Formula	Space group	Method	Density of states N(E) averaged over approximately E_F ± 0.4 eV [states/eV per atom]
Zr2ZnAl3	P63/mmc	WC	0.568